Compound	Space group	System	Functional	Result
Al2TeSe4	I4/m	-	PET-OMAD-S (machine-learned potential)	volume 25 Å³ per atom
O3TiW	C2/m, no. 12	(100) surface plane, 10.4 Å thick film	LDA	density of states within about 0.2 eV of the Fermi level 0.563 states/eV per atom